Computed values

formula; symmetry; case; theory; surface formation energy [J m-2]
ordered Mg₀.₅Zn₀.₅O(100) slab; Pmmn, No. 59; 4.6 Å slab; rigid-ion Morse (force field); 2.0
ordered FeGe₀.₅Si₀.₅(001) slab; P2₁, No. 4; 4.5 Å slab; GGA-PBEsol; 2.1